DFT results

Q: What does r2SCAN give for FeYBN [P4/nmm]?
A: The ε1 at 633 nm is 3.9 and the imaginary dielectric function ε2(633 nm) is 11.

Task: estimate the r2SCAN result for EuCuSb [P63/mmc].
Answer: elastic stiffness C11 130 GPa, elastic stiffness C12 38.0 GPa, elastic stiffness C13 33.2 GPa, elastic stiffness C33 65.1 GPa and elastic stiffness C44 36.8 GPa

Q: What does r2SCAN+SOC give for alpha-lithium aluminum hexahydride?
A: The r2SCAN Eg w/ SOC is 4.19 eV.

Q: What does r2SCAN give for ZrTaP3O12 [R3c]?
A: The me* (DOS) is 7.8 m₀, the electron effective density of states (Nc) at 300 K is 5.5e+20 cm⁻³, the energy of the next conduction band above the lowest one is 0.00 eV, the valence-band hole effective mass is 5.9 m₀, the valence band DOS mass is 14 m₀ and the hole effective density of states (Nv) at 300 K is 1.3e+21 cm⁻³.

Task: estimate the r2SCAN result for NbMoCo6 [Pmm2].
Answer: free-carrier plasma frequency 2.63 eV, square root of the mean-square Fermi velocity 2.46 ×10⁵ m/s, ρλ 18.9 ×10⁻¹⁶ Ω m², ωp,min 1.90 eV, Drude plasma energy (maximum over directions) 3.41 eV and figure of merit ρλ along the optimal transport axis 11.3 ×10⁻¹⁶ Ω m²

Task: estimate the r2SCAN result for iridium-193 Mössbauer spectra of IrLa2Ge3 [Fmmm].
Answer: Ir Mössbauer isomer shift with respect to iridium metal 0.29 mm/s

Task: estimate the r2SCAN result for ZnAg2Sc3 [P-3m1].
Answer: G 38.6 GPa, Young's modulus 101 GPa, Poisson coefficient 0.31, density ρ 5.91 g/cc, B 86.7 GPa and elastic anisotropy (universal index) 1.0

Task: estimate the r2SCAN+U result for Co4Gd8Ba5O21 [I4/m].
Answer: maximum spin moment within an atomic sphere 6.87 Bohr magnetons and energy change from the most favourable altermagnetic order to the most favourable competing order -1.1 meV per magnetic atom